HSE06 on r2SCAN geometries run on heavily phosphorus-doped 3C-SiC (F-43m) with 1.56% carbon-site substitution (7.6×10²⁰ cm⁻³), neutral dopants on a regular lattice, r2SCAN cell of the dopant-free crystal, SOC off (remark: not checked against measurements) finished: EF − EC (rigid-band approximation, undoped host at the same electron concentration) = 0.431 eV, rigid-band DOS at EF of the host at the same n-type carrier concentration = 2.8e+21 per eV per cm³
r2SCAN meta-GGA run on heavily antimony-doped 3C-SiC (F-43m, doping concentration 3.0×10²¹ cm⁻³, 6.25% Si-site substitution), neutral dopants on a regular lattice, r2SCAN cell of the dopant-free crystal, SOC off (remark: not checked against measurements) finished: EF − E_CBM = 0.935 eV
r2SCAN meta-GGA run on 3C-SiC (F-43m) with As on 3.7% of the C sites (1.8×10²¹ cm⁻³), periodic array of neutral dopants, at the undoped r2SCAN lattice, no spin-orbit coupling (remark: not checked against measurements) finished: EF − E_CBM = 0.677 eV
LAK on r2SCAN geometries run on heavily arsenic-doped 3C-SiC (F-43m) with 0.926% carbon-site substitution (4.5×10²⁰ cm⁻³), neutral dopants on a regular lattice, r2SCAN cell of the dopant-free crystal, SOC off (remark: not checked against measurements) finished: EF − E_CBM of the pure host at equal electron concentration with a homogeneous compensating background charge = 0.296 eV
r2SCAN meta-GGA run on ZnO (P63mc) with H on 2.08% of the O sites (8.8×10²⁰ cm⁻³), periodic array of neutral dopants, at the undoped r2SCAN lattice, site symmetry 3m, no spin-orbit coupling (remark: not checked against measurements; another form is close in energy, and other methods may prefer it) finished: EF − EC (rigid-band approximation, undoped host at the same electron concentration) = 1.060 eV, rigid-band DOS at EF of the host at the same n-type carrier concentration = 1.7e+21 per eV per cm³
TASK on r2SCAN geometries run on β-Ga2O3 (C2/m) with substitutional Ge_Ga at a concentration of 1.6×10²¹ cm⁻³ (4.17% of Ga sites), periodic supercell, dopant charge state q = 0, site next to 4 O, undoped r2SCAN cell parameters, site point group m, SOC not included (remark: not checked against measurements; another form is close in energy, and other methods may prefer it) finished: EF − E_CBM of the pure host at equal electron concentration with a homogeneous compensating background charge = 1.288 eV
r2SCAN meta-GGA run on R3m InGaZnO4 with 11.1% of the Ga atoms replaced by Nb (1.4×10²¹ cm⁻³), crystal with separate Ga and Zn layers, neutral dopants in a periodic supercell, undoped r2SCAN lattice parameters, Cs site symmetry, without SOC (remark: not checked against measurements; another form is close in energy, and other methods may prefer it) finished: EF − E_CBM of the pure host at equal electron concentration with a homogeneous compensating background charge = 1.344 eV
r2SCAN meta-GGA run on F-43m SiGe host with bismuth incorporated at 1.56% of the silicon lattice positions (3.7×10²⁰ cm⁻³), ordered alloy, periodic dopants in charge state q = 0, undoped lattice parameters from r2SCAN, w/o SOC (remark: not checked against measurements) finished: EF − EC (rigid-band approximation, undoped host at the same electron concentration) = 0.150 eV, rigid-band DOS at EF of the host at the same n-type carrier concentration = 3.7e+21 per eV per cm³
LAK on r2SCAN geometries run on Zr-doped ZnO (P63mc, 6.25% of Zn sites substituted, 2.6×10²¹ cm⁻³), neutral dopants on a regular lattice, r2SCAN cell of the dopant-free crystal, SOC off (remark: not checked against measurements) finished: EF − EC (rigid-band approximation, undoped host at the same electron concentration) = 2.376 eV, rigid-band DOS at EF of the host at the same n-type carrier concentration = 5e+21 per eV per cm³
r2SCAN meta-GGA run on Si3Ge (P-4m2) doped to a level of 7.5×10²⁰/cm³ by replacing 2.08% of its Si with P, ordered alloy, periodic array of neutral dopants, site beside 4 Si, at the undoped r2SCAN lattice, site symmetry -42m, no spin-orbit coupling (remark: not checked against measurements; another form is close in energy, and other methods may prefer it; the sampled k-points may miss some valleys) finished: EF − E_CBM = 0.361 eV
HSE06 on r2SCAN geometries run on R3m InGaZnO4 with 25% of the Zn atoms replaced by Sb (3.1×10²¹ cm⁻³), crystal with separate Ga and Zn layers, neutral dopants in a periodic supercell, undoped r2SCAN lattice parameters, Cs site symmetry, without SOC (remark: not checked against measurements) finished: EF − EC (rigid-band approximation, undoped host at the same electron concentration) = 2.006 eV, rigid-band DOS at EF of the host at the same n-type carrier concentration = 3.2e+21 per eV per cm³
HSE06 on r2SCAN geometries run on heavily Sn-doped In2O3 (Ia-3) with 3.12% substitution on the In sublattice (9.5×10²⁰ cm⁻³), dopants: neutral and periodic, site neighbors: 6 O, lattice: undoped r2SCAN, site symmetry: -3, SOC: off (remark: not checked against measurements; another form is close in energy, and other methods may prefer it) finished: EF − E_CBM = 1.218 eV
LAK on r2SCAN geometries run on Fd-3m Si_(1−x)Sb_x with x = 1.56% (7.7×10²⁰ substitutional Sb atoms per cm³), neutral dopants on a regular lattice, r2SCAN cell of the dopant-free crystal, SOC off (remark: not checked against measurements) finished: EF − EC (rigid-band approximation, undoped host at the same electron concentration) = 0.233 eV, rigid-band DOS at EF of the host at the same n-type carrier concentration = 6.1e+21 per eV per cm³
LAK on r2SCAN geometries run on O-doped GaN (P63mc, 2.78% of N sites substituted, 1.2×10²¹ cm⁻³), neutral dopants on a regular lattice, r2SCAN cell of the dopant-free crystal, SOC off (remark: not checked against measurements) finished: EF − EC (rigid-band approximation, undoped host at the same electron concentration) = 1.299 eV, rigid-band DOS at EF of the host at the same n-type carrier concentration = 2e+21 per eV per cm³
LAK on r2SCAN geometries run on F-doped In2O3 (Ia-3, 4.17% of O sites substituted, 1.9×10²¹ cm⁻³), neutral dopants on a regular lattice, r2SCAN cell of the dopant-free crystal, SOC off (remark: not checked against measurements) finished: EF − E_CBM of the pure host at equal electron concentration with a homogeneous compensating background charge = 1.660 eV
TASK on r2SCAN geometries run on S-doped GaN (P63mc, 2.78% of N sites substituted, 1.2×10²¹ cm⁻³), neutral dopants on a regular lattice, r2SCAN cell of the dopant-free crystal, SOC off (remark: not checked against measurements) finished: EF − EC (rigid-band approximation, undoped host at the same electron concentration) = 1.325 eV, rigid-band DOS at EF of the host at the same n-type carrier concentration = 2e+21 per eV per cm³
TASK on r2SCAN geometries run on Si3Ge (P-4m2) with Sb on 4.17% of the Si sites (1.5×10²¹ cm⁻³), ordered alloy, periodic array of neutral dopants, site beside 2 Si and 2 Ge, at the undoped r2SCAN lattice, site symmetry mm2, no spin-orbit coupling (remark: not checked against measurements; another form is close in energy, and other methods may prefer it; the sampled k-points may miss some valleys) finished: EF − E_CBM of the pure host at equal electron concentration with a homogeneous compensating background charge = 0.622 eV
TASK on r2SCAN geometries run on F-43m InP host with tellurium incorporated at 3.12% of the phosphorus lattice positions (6.1×10²⁰ cm⁻³), ordered neutral dopants, r2SCAN+rVV10 lattice parameters of the pristine host, spin-orbit coupling neglected (remark: not checked against measurements; the sampled k-points may miss some valleys) finished: EF − E_CBM of the pure host at equal electron concentration with a homogeneous compensating background charge = 0.738 eV
TASK on r2SCAN geometries run on F-43m InAs host with tellurium incorporated at 3.7% of the arsenic lattice positions (6.6×10²⁰ cm⁻³), ordered neutral dopants, r2SCAN+rVV10 lattice parameters of the pristine host, spin-orbit coupling neglected (remark: not checked against measurements; the sampled k-points may miss some valleys) finished: EF − E_CBM = 1.264 eV
HSE06 on r2SCAN geometries run on heavily silicon-doped InAs (F-43m, 1.1×10²¹ dopant atoms/cm³ on 6.25% of the indium sites), ordered neutral dopants, r2SCAN+rVV10 lattice parameters of the pristine host, spin-orbit coupling neglected (remark: not checked against measurements; the sampled k-points may miss some valleys) finished: EF − E_CBM of the pure host at equal electron concentration with a homogeneous compensating background charge = 1.519 eV
LAK on r2SCAN geometries run on heavily phosphorus-doped 3C-SiC (F-43m, doping concentration 1.5×10²¹ cm⁻³, 3.12% C-site substitution), neutral dopants on a regular lattice, r2SCAN cell of the dopant-free crystal, SOC off (remark: not checked against measurements) finished: EF − EC (rigid-band approximation, undoped host at the same electron concentration) = 0.627 eV, rigid-band DOS at EF of the host at the same n-type carrier concentration = 4e+21 per eV per cm³
r2SCAN meta-GGA run on InGaZnO4 (R3m) with [Lu_Zn] = 7.7×10²⁰ cm⁻³ (6.25% of all Zn sites), crystalline, separate Ga and Zn layers, periodic dopants (q = 0), undoped r2SCAN cell, w/o SOC (remark: not checked against measurements) finished: EF − EC (rigid-band approximation, undoped host at the same electron concentration) = 1.000 eV, rigid-band DOS at EF of the host at the same n-type carrier concentration = 1.5e+21 per eV per cm³
TASK on r2SCAN geometries run on Sb-doped ZnO (P63mc, 1.39% of Zn sites substituted, 5.9×10²⁰ cm⁻³), periodic dopant array, charge state q = 0, cell fixed to the undoped r2SCAN lattice, local symmetry 3m, no SOC (remark: not checked against measurements; another form is close in energy, and other methods may prefer it) finished: EF − E_CBM = 0.636 eV
r2SCAN meta-GGA run on F-43m GaAs host with selenium incorporated at 1.56% of the arsenic lattice positions (3.4×10²⁰ cm⁻³), neutral dopants on a regular lattice, r2SCAN cell of the dopant-free crystal, SOC off (remark: not checked against measurements) finished: EF − EC (rigid-band approximation, undoped host at the same electron concentration) = 0.624 eV, rigid-band DOS at EF of the host at the same n-type carrier concentration = 2.4e+21 per eV per cm³
r2SCAN meta-GGA run on F-43m InAs host with tin incorporated at 3.12% of the indium lattice positions (5.6×10²⁰ cm⁻³), ordered neutral dopants, r2SCAN+rVV10 lattice parameters of the pristine host, spin-orbit coupling neglected (remark: not checked against measurements; the Fermi level is uncertain; the sampled k-points may miss some valleys) finished: EF − E_CBM = 1.302 eV
TASK on r2SCAN geometries run on Ta-doped SnO2 (P42/mnm, 2.08% of Sn sites substituted, 5.7×10²⁰ cm⁻³), neutral dopants on a regular lattice, r2SCAN cell of the dopant-free crystal, SOC off (remark: not checked against measurements) finished: EF − E_CBM of the pure host at equal electron concentration with a homogeneous compensating background charge = 0.829 eV
LAK on r2SCAN geometries run on F-43m InAs host with germanium incorporated at 1.56% of the indium lattice positions (2.8×10²⁰ cm⁻³), ordered neutral dopants, r2SCAN+rVV10 lattice parameters of the pristine host, spin-orbit coupling neglected (remark: not checked against measurements; the sampled k-points may miss some valleys) finished: EF − E_CBM of the pure host at equal electron concentration with a homogeneous compensating background charge = 1.072 eV
LAK on r2SCAN geometries run on heavily arsenic-doped 3C-SiC (F-43m) with 1.56% silicon-site substitution (7.6×10²⁰ cm⁻³), neutral dopants on a regular lattice, r2SCAN cell of the dopant-free crystal, SOC off (remark: not checked against measurements) finished: EF − EC (rigid-band approximation, undoped host at the same electron concentration) = 0.410 eV, rigid-band DOS at EF of the host at the same n-type carrier concentration = 3e+21 per eV per cm³
LAK on r2SCAN geometries run on La-doped ZnO (P63mc, 2.78% of Zn sites substituted, 1.2×10²¹ cm⁻³), neutral dopants on a regular lattice, r2SCAN cell of the dopant-free crystal, SOC off (remark: not checked against measurements) finished: EF − E_CBM of the pure host at equal electron concentration with a homogeneous compensating background charge = 1.185 eV
TASK on r2SCAN geometries run on hexagonal SiC (4H, P6₃mc) with 3.0×10²¹ As atoms/cm³ occupying 6.25% of the Si positions, neutral dopant in a periodic supercell, quasi-cubic site with 4 C neighbors, undoped r2SCAN lattice parameters, 3m site symmetry, without SOC (remark: not checked against measurements; another form is close in energy, and other methods may prefer it) finished: EF − E_CBM of the pure host at equal electron concentration with a homogeneous compensating background charge = 0.613 eV
TASK on r2SCAN geometries run on β-Ga2O3 (C2/m) with substitutional Sn_Ga at a concentration of 3.2×10²¹ cm⁻³ (8.33% of Ga sites), periodic supercell, dopant charge state q = 0, site next to 6 O, undoped r2SCAN cell parameters, site point group m, SOC not included (remark: not checked against measurements; the Fermi level is uncertain) finished: EF − E_CBM = 1.737 eV
TASK on r2SCAN geometries run on GaAs (F-43m) with S on 1.56% of the As sites (3.4×10²⁰ cm⁻³), periodic array of neutral dopants, at the undoped r2SCAN lattice, no spin-orbit coupling (remark: not checked against measurements) finished: EF − EC (rigid-band approximation, undoped host at the same electron concentration) = 0.539 eV, rigid-band DOS at EF of the host at the same n-type carrier concentration = 2.5e+21 per eV per cm³